{"formula": "nickel monoaluminide", "sg": "Pm-3m, cubic", "case": "Pd diffusing by the vacancy mechanism, on Ni's site, paired with a vacancy of Ni", "xc": "r2SCAN", "remark": "not checked against measurements", "binding energy of the solute–vacancy pair (positive values mean binding) [eV]": 0.04}
{"formula": "copper dialuminide", "sg": "I4/mcm, tetragonal", "case": "Mg diffusing by the vacancy mechanism, on Al's site, paired with a vacancy of Al", "xc": "optB86b-vdW on r²SCAN geometries", "remark": "not checked against measurements", "binding energy of the solute–vacancy pair (positive values mean binding) [eV]": 0.52}
{"formula": "scandium trialuminide", "sg": "Pm-3m, cubic", "case": "W diffusing by the vacancy mechanism, on Al's site, paired with a vacancy of Al", "xc": "optB86b-vdW on r²SCAN geometries", "remark": "not checked against measurements", "binding energy of the solute–vacancy pair (positive values mean binding) [eV]": 0.12}
{"formula": "MoP", "sg": "P-6m2", "case": "Ru migration by the vacancy mechanism, on P's site, paired with a vacancy of P", "xc": "RPBE on r²SCAN geometries", "remark": "not checked against measurements; the host rearranges differently round the pair and the lone vacancy", "binding energy of the solute–vacancy pair (positive values mean binding) [eV]": 0.97}
{"formula": "tantalum disilicide", "sg": "P6222, hexagonal", "case": "Na diffusing by the vacancy mechanism, on Si's site, paired with a vacancy of Si", "xc": "PBEsol on r²SCAN geometries", "remark": "not checked against measurements", "binding energy of the solute–vacancy pair (positive values mean binding) [eV]": 0.52}
{"formula": "hafnium mononitride", "sg": "Fm-3m, cubic", "case": "Si diffusing by the vacancy mechanism, on Hf's site, paired with a vacancy of Hf", "xc": "optB86b-vdW on r²SCAN geometries", "remark": "not checked against measurements", "binding energy of the solute–vacancy pair (positive values mean binding) [eV]": 0.24}
{"formula": "titanium diboride", "sg": "P6/mmm, hexagonal", "case": "Ni diffusing by the vacancy mechanism, on Ti's site, paired with a vacancy of Ti", "xc": "r2SCAN", "remark": "not checked against measurements; may not be converged with the cell's size", "binding energy of the solute–vacancy pair (positive values mean binding) [eV]": 0.04}
{"formula": "TiTaN2", "sg": "I41/amd, tetragonal", "case": "diffusion of N-site Cu via N vacancies, an ordered alloy", "xc": "PBEsol on r²SCAN geometries", "remark": "not checked against measurements", "binding energy of the solute–vacancy pair (positive values mean binding) [eV]": 0.66}
{"formula": "TiAlN2", "sg": "I41/amd, tetragonal", "case": "diffusion of N-site Au via N vacancies, an ordered alloy", "xc": "PBEsol on r²SCAN geometries", "remark": "not checked against measurements", "binding energy of the solute–vacancy pair (positive values mean binding) [eV]": 0.92}
{"formula": "Ti2AlN", "sg": "P63/mmc", "case": "Si migration by the vacancy mechanism, on Al's site, paired with a vacancy of Al", "xc": "RPBE on r²SCAN geometries", "remark": "not checked against measurements", "binding energy of the solute–vacancy pair (positive values mean binding) [eV]": 0.15}
{"formula": "tungsten monocarbide", "sg": "P-6m2, hexagonal", "case": "Cu diffusing by the vacancy mechanism, on W's site, paired with a vacancy of W", "xc": "PBEsol on r²SCAN geometries", "remark": "not checked against measurements", "binding energy of the solute–vacancy pair (positive values mean binding) [eV]": 0.60}
{"formula": "RuTi", "sg": "Pm-3m, cubic", "case": "W diffusing by the vacancy mechanism, on Ti's site, paired with a vacancy of Ti", "xc": "RPBE on r²SCAN geometries", "remark": "not checked against measurements", "binding energy of the solute–vacancy pair (positive values mean binding) [eV]": 0.24}